Computed values

When ScInZr2C4 in Cmmm is calculated with r2SCAN, the electron-phonon interaction constant lambda is 0.440 and the average distance an electron travels between collisions at 300 K is 4.839 nm.
When orthorhombic intermetallic LiZr3 in Pmmn is calculated with PBEsol (remark: doubtful), the electron-phonon interaction constant lambda is 1.023 and the average distance an electron travels between collisions at 300 K is 1.349 nm.
We ran r2SCAN on fcc Pd and found that its electron-phonon interaction constant lambda is 0.381 and its average distance an electron travels between collisions at 300 K is 7.798 nm.
When orthorhombic ordered LaGe0.5Si0.5 in Pmc21 is calculated with r2SCAN, the electron-phonon interaction constant lambda is 0.534 and the average distance an electron travels between collisions at 300 K is 2.949 nm.
We ran r2SCAN on orthorhombic intermetallic Cu2Ni in Cmcm and found that its electron-phonon interaction constant lambda is 0.068 and its average distance an electron travels between collisions at 300 K is 41.28 nm.
When cubic intermetallic CaCu5 in F-43m (keeping the LaCu5 lattice) is calculated with PBEsol, the electron-phonon interaction constant lambda is 0.479 and the average distance an electron travels between collisions at 300 K is 6.302 nm.
We ran PBEsol on cubic intermetallic Pd7Zn in Fm-3m (keeping the Au7Zn lattice) and found that its electron-phonon interaction constant lambda is 0.402 and its average distance an electron travels between collisions at 300 K is 4.775 nm.
When orthorhombic intermetallic CuAl in Cmme is calculated with PBEsol, the electron-phonon interaction constant lambda is 0.272 and the average distance an electron travels between collisions at 300 K is 15.34 nm.